The (1 0 0) surface of Pu2Rh2In in P4/mbm (film thickness 3.7 Å) was studied in r2SCAN meta-GGA, where its surface energy equals 1.20 J/m².

The (1 1 1) surface of Y6Al2N in Fm-3m (film thickness 16.4 Å) was studied in r2SCAN meta-GGA, where its surface energy equals 1.10 J/m².

The (11-20) surface of LaRhGa in P63/mmc (film thickness 8.7 Å) was studied in r2SCAN+SOC (remark: doubtful: it includes the strain energy of another functional's geometry), where its surface energy equals 1.18 J/m².

The (001) surface of Ta5Mo2 in C2/m (14.3 Å film) was studied in HSE06 hybrid DFT (remark: doubtful: it includes the strain energy of another functional's geometry), where its surface energy equals 3.19 J/m².

Within SevenNet-l3i5 (machine-learned potential), the (11-20) surface of Ti6Ta2Mo in P-3 (film thickness 11.8 Å) (remark: doubtful) is found to have a surface energy of 1.60 J/m².

Within r2SCAN meta-GGA, the (010) surface of La3Rh2In3 in C2/m (11.9 Å film) is found to have a surface energy of 1.16 J/m².

Within optPBE-vdW, the (0 1 0) surface of double perovskite LiLa2SbO6 (film thickness 8.6 Å) (remark: doubtful: it includes the strain energy of another functional's geometry) is found to have a surface energy of 1.28 J/m².

The (0 1 0) surface of Fe4Co in Fmmm (film thickness 7.9 Å) was studied in SevenNet-l3i5 (machine-learned potential), where its surface energy equals 2.04 J/m².

Within PET-OMat-S (machine-learned potential), the (1 0 0) surface of Ti3MoN2 in C2/m (film thickness 8.5 Å) is found to have a surface energy of 1.60 J/m².

The (1 0 0) surface of Sc2MoGa5 in I4mm (film thickness 15.3 Å) was studied in r2SCAN meta-GGA, where its surface energy equals 1.33 J/m².

The (10-11) surface of Cs2Sb2Al2O7 in P-3m1 (film thickness 8.7 Å) was studied in r2SCAN meta-GGA, where its surface energy equals 0.78 J/m².

Within r2SCAN+rVV10, the (100) surface of SrZn3 in C2/m (15.2 Å film) is found to have a surface energy of 0.88 J/m².

Within DFT (PBEsol), the (100) surface of Nb2CN in Imm2 (6.0 Å film) is found to have a surface energy of 3.03 J/m².

The (10-11) surface of MgPd3Au3 in P63/m (7.6 Å film) was studied in r2SCAN+D3(BJ)-ATM, where its surface energy equals 1.67 J/m².

The (10-10) surface of LaIr2PdAl4 in R-3m (6.1 Å film) was studied in BLYP (remark: doubtful: it includes the strain energy of another functional's geometry), where its surface energy equals 1.12 J/m².

The (1 1 0) surface of CoNi2B in Cmcm (film thickness 5.2 Å) was studied in r2SCAN+SOC (remark: doubtful: it includes the strain energy of another functional's geometry), where its surface energy equals 2.55 J/m².

The (1 0 0) surface of LaCu3P2 in C2/m (film thickness 6.6 Å) was studied in HSE06 hybrid DFT (remark: doubtful: it includes the strain energy of another functional's geometry), where its surface energy equals 1.39 J/m².

The (11-20) surface of Sc4InBiN2 in P-6m2 (film thickness 8.2 Å) was studied in BEEF-vdW (remark: doubtful: it includes the strain energy of another functional's geometry), where its surface energy equals 1.17 J/m².

Within r2SCAN meta-GGA, the (1 0 0) surface of Cs3ReO4 in I-42m (film thickness 10.1 Å) is found to have a surface energy of 0.34 J/m².

Within CHGNet 0.3.0 (machine-learned potential), the (0 0 1) surface of U2RhC2 in I4/mmm (film thickness 18.5 Å) is found to have a surface energy of 1.61 J/m².

Within MACE-MPA-0 (machine-learned potential), the (0 1 0) surface of Zr6N5O in C2/m (film thickness 14.5 Å) is found to have a surface energy of 2.50 J/m².

The (1 0 0) surface of Ba2GaSe in Cmcm (film thickness 9.4 Å) was studied in r2SCAN meta-GGA, where its surface energy equals 0.64 J/m².

Within optB88-vdW, the (0 1 0) surface of magnesium orthosilicate in Fddd (film thickness 11.6 Å) (remark: doubtful: it includes the strain energy of another functional's geometry) is found to have a surface energy of 1.10 J/m².

Within HSE06 hybrid DFT, the (1 0 0) surface of BaPt4In6 in I-42m (film thickness 10.6 Å) (remark: doubtful: it includes the strain energy of another functional's geometry) is found to have a surface energy of 1.35 J/m².